Computed values

r²SCAN+rVV10 gives an antipolar o-HfO$_2$ (010) film (Pbca, freestanding, 5 cation layers thick) (indexed on a 10.0 × 5.2 × 5.0 Å cell, bare) (remark: not checked against measurements) a cation Bader charge averaged over cation layer 1 on both sides (layer 1 = outermost) of 2.57 e, a cation Bader charge averaged over cation layer 2 on both sides (layer 1 = outermost) of 2.65 e and a cation Bader charge averaged over cation layer 3 on both sides (layer 1 = outermost) of 2.66 e.

r²SCAN+rVV10 predicts that a freestanding ZrO$_2$ membrane with (110) faces and 8 cation layers, derived from the monoclinic P21/c polymorph (with 2 H2O taken up on each face per 39 Å² cell) (remark: not checked against measurements) has a cation Bader charge averaged over cation layer 1 on both sides (layer 1 = outermost) of 2.66 e, a cation Bader charge averaged over cation layer 2 on both sides (layer 1 = outermost) of 2.68 e, a cation Bader charge averaged over cation layer 3 on both sides (layer 1 = outermost) of 2.67 e and a cation Bader charge averaged over cation layer 4 on both sides (layer 1 = outermost) of 2.67 e.